Mg6SO3Se2 (space group P1) (+3% biaxial strain in the (100) plane, other dimensions held) was studied in SevenNet-0 (machine-learned potential), where its energy relative to the unstrained cell equals 15.17 meV/atom and its mean in-plane stress, positive in tension equals 4.215 GPa. Within PET-OMat-S (machine-learned potential), CaF2-type cobalt disilicide (+2.25% [110]/[001] shear strain) is found to have an energy relative to the unstrained cell of 1.889 meV/atom and a shear stress of 2.035 GPa. Sc2TeS (space group P63/mmc) (-3.6% biaxial strain in the (0001) plane) was studied in MACE-MPA-0 (machine-learned potential), where its energy relative to the unstrained cell equals 26.22 meV/atom and its mean in-plane stress, positive in tension equals -5.883 GPa. Within PBEsol, Ba4SrTe5 (space group R-3m) (uniaxial [0001] strain of +3.6%, laterally clamped) is found to have an energy relative to the unstrained cell of 7.819 meV/atom and a uniaxial stress, positive in tension of 1.697 GPa. TaNbO2Br4I2 (space group Cm) ([001] axis strained uniaxially by -0.8%) was studied in SevenNet-0+D3(BJ) (machine-learned potential), where its energy relative to the unstrained cell equals 0.004 meV/atom and its uniaxial stress, positive in tension equals -0.031 GPa. AlB3N4 (space group P-4m2) (+3.6% (001) biaxial strain) was studied in LDA, where its energy relative to the unstrained cell equals 36.15 meV/atom and its mean in-plane stress, positive in tension equals 22.37 GPa. Sn4SSe3 (space group R-3m) ([1-100] axis strained uniaxially by -3.6%) was studied in OFR2, where its energy relative to the unstrained cell equals 6.259 meV/atom and its uniaxial stress, positive in tension equals -2.037 GPa. Within PBEsol+D3, chalcopyrite CuBS2 ([001] axis strained uniaxially by +3%) is found to have an energy relative to the unstrained cell of 4.430 meV/atom and a uniaxial stress, positive in tension of 3.529 GPa. Pd (space group Fm-3m) (+0.8% biaxial strain in the (110) plane) was studied in PET-OMat-S (machine-learned potential), where its energy relative to the unstrained cell equals 1.349 meV/atom and its mean in-plane stress, positive in tension equals 1.767 GPa. CdI2-type silicon disulfide ([11-20] axis strained uniaxially by +1.5%) was studied in PET-OMAD-S+D3(BJ) (machine-learned potential), where its energy relative to the unstrained cell equals 2.224 meV/atom and its uniaxial stress, positive in tension equals 2.845 GPa. Within PBEsol, ilmenite sodium niobate (+1% (0001) biaxial strain) is found to have an energy relative to the unstrained cell of 2.255 meV/atom and a mean in-plane stress, positive in tension of 2.792 GPa. SrBeSbH (space group P3m1) ([0001] axis strained uniaxially by -3%) was studied in SOGGA11, where its energy relative to the unstrained cell equals 3.887 meV/atom and its uniaxial stress, positive in tension equals -1.970 GPa. aluminum phosphide (space group P42/mnm) (-3% (100) biaxial strain) was studied in GFN1-xTB (tight binding), where its energy relative to the unstrained cell equals 11.60 meV/atom and its mean in-plane stress, positive in tension equals -2.785 GPa. Ti2PtNiGe2 (space group R3m) (uniaxial [0001] strain of +2%, laterally clamped) was studied in SevenNet-l3i5 (machine-learned potential), where its energy relative to the unstrained cell equals 4.630 meV/atom and its uniaxial stress, positive in tension equals 4.462 GPa. Within PBEsol, 4H-ZnS (space group P63mc) (+1.2% biaxial strain in the (0001) plane) is found to have an energy relative to the unstrained cell of 2.444 meV/atom and a mean in-plane stress, positive in tension of 1.834 GPa. Within PET-MAD-S 1.6 (machine-learned potential), K2NaIrH6 (space group Fm-3m) (+1.6% biaxial (110) strain at constant perpendicular cell length) is found to have an energy relative to the unstrained cell of 1.595 meV/atom and a mean in-plane stress, positive in tension of 1.167 GPa.